Calculated properties

At the PBEsol level, monoclinic Na2Cu2CrTe4 (sodium copper chromium telluride) (C2/m, #12) shows a polycrystalline longitudinal sound velocity of 2.985 km s⁻¹, a transverse sound velocity v_t of the polycrystalline aggregate of 1.436 km s⁻¹ and a Debye temperature Θ_D from the average sound velocity of 167.7 K. According to r2SCAN, a neutral zirconium vacancy (VZr) in orthorhombic ZrTi2N (zirconium titanium nitride) (Cmmm, #65) (36-site supercell) has an average outward breathing displacement of the defect's nearest neighbours of 0.083 Å and a maximum host-atom displacement of 0.083 Å. At the HSE06 level, a neutral molybdenum vacancy (VMo) (next to 7 Ge and 2 Si) in monoclinic TaMo3Si2Ge6 (Pm, #6) (24-site supercell, all Δμ = 0 relative to the elemental phases) (remark: doubtful: it includes the strain energy of another functional's geometry) shows a formation energy E_f of 3.29 eV. At the r2SCAN level, a (110)-oriented surface of tetragonal CaLa4Zn5 intermetallic (P4/mmm, #123) (slab thickness = 5.2 Å) shows a theoretical energy band gap of 0.00 eV. According to PBEsol, a neutral Sn-on-Fe antisite in MnFe2Sn (R-3m) (32-atom cell) (remark: doubtful) has an average outward breathing displacement of the defect's nearest neighbours of 0.057 Å and a maximum host-atom displacement of 0.288 Å. According to optB86b-vdW, monoclinic RuSeTe(010) surface (P21/c, #14) (slab thickness = 12.3 Å) (remark: doubtful: it includes the strain energy of another functional's geometry) has a surface energy per unit area of 1.29 J/m^2. At the MS-PBEl level, S substituting for O (site 1 of 3) in Y3O4Cl (Cmcm) (1 in 16) (remark: doubtful: it includes the strain energy of another functional's geometry) shows a substitution energy E_sub of 2.95 eV. According to r2SCAN, a (10-11)-oriented surface of trigonal Hf2Zr3N4 (hafnium zirconium nitride) (P-3m1, #164) (slab thickness = 10.9 Å) has a theoretical energy band gap of 0.00 eV. At the PBEsol+DMFT level, a sodium atom occupying an aluminum lattice site (NaAl) in TiSi2-type RuAl2 (25% Na doping) shows a largest screened d-shell local moment in the paramagnetic phase of 0.146 Bohr magnetons and a highest instantaneous on-site magnetic moment of the d electrons of 1.411 Bohr magnetons. At the optPBE-vdW level, a (100)-oriented surface of orthorhombic TiNbMo5 intermetallic (Fmm2, #42) (slab thickness = 7.9 Å) shows a WF of 4.08 eV. At the PET-MAD-S 1.6+D3(BJ) (machine-learned potential) level, tetragonal ordered Cs0.8K0.2Au (P4/mmm, #123) shows a lowest optical phonon frequency at Γ (imaginary shown as negative) of 19.67 cm^-1. According to PET-OMat-S (machine-learned potential), tetragonal Al8Si (aluminum silicide) (I4/mmm, #139) has an elastic modulus C44 of 26.08 GPa, a VRH Poisson's ratio of 0.352, a polycrystalline longitudinal sound velocity of 6.305 km s⁻¹, a transverse sound velocity v_t of the polycrystalline aggregate of 3.012 km s⁻¹ and a Debye temperature Θ_D from the average sound velocity of 399.2 K. According to PBEsol, a neutral germanium vacancy (VGe) (site 2 of 3) in orthorhombic Si6CGe5 (C222, #21) (24-site supercell) has an average outward breathing displacement of the defect's nearest neighbours of -0.312 Å and a maximum host-atom displacement of 0.504 Å. At the r2SCAN level, monoclinic ordered Hf1.75Ti0.25Sn (C2/m, #12) shows an average distance from Ti to its 11 nearest neighbors of 3.160 Å and an average distance from Hf to its 11 nearest neighbors of 3.116 Å. According to HSE06, rhombohedral AgCu3Al3 intermetallic (R3m, #160) (remark: doubtful: it includes the strain energy of another functional's geometry) has a formation energy of 0.03 eV atom⁻¹. According to PBEsol, a bismuth atom occupying a selenium lattice site (BiSe) (site 4 of 4) in orthorhombic Ta3MnSe8 (tantalum manganese selenide) (Imm2, #44) (1 out of 16) (remark: not the ground state) has a N(E) within ~0.4 eV of E_F of 0.523 states/eV per atom, a spin polarization near E_F of -7.83 %, a net spin magnetic moment per cell of 5.561 Bohr magnetons and a maximum local spin moment of 3.225 Bohr magnetons. According to PBEsol, a phosphorus atom occupying a sulfur lattice site (PS) in rhombohedral In5Te2Se2S (R3m, #160) (1 out of 4) has a N(E) within ~0.4 eV of E_F of 0.407 states/eV per atom. According to r2SCAN, a neutral chromium vacancy (VCr) in tetragonal HfCrPt6 intermetallic (P4/mmm, #123) (32-site supercell, all Δμ = 0 relative to the elemental phases) has a formation energy E_f of 1.73 eV. According to r2SCAN, rhombohedral EuOF(0001) surface (R-3m, #166) (slab thickness = 6.4 Å) has an E_vac − E_CBM of 5.72 eV. At the PBEsol level, a neutral Ru vacancy in TaRu2Fe (Fm-3m) (32-atom cell) (remark: doubtful: two programs disagree under PBEsol) shows a N(E) within ~0.4 eV of E_F of 0.739 states/eV per atom. At the PBEsol level, rhombohedral Ti3Rh4Au intermetallic (R-3m, #166) shows a lowest optical phonon frequency at Γ (imaginary shown as negative) of 86.87 cm^-1. According to LDA, a (0001) film of Fe2Co3 (about 8 Å thick ({111} on the underlying cubic axes), with Pd for the outermost Co) has a theoretical energy band gap of 0.00 eV. At the r2SCAN level, a (100)-oriented surface of tetragonal IrNiSi (iridium nickel silicide) (P4/nmm, #129) (slab thickness = 12.2 Å) shows a WF of 5.18 eV. At the optB88-vdW level, a (11-20)-oriented surface of rhombohedral Ni2CuAl4 intermetallic (R-3m, #166) (slab thickness = 10.1 Å) shows a WF of 4.54 eV.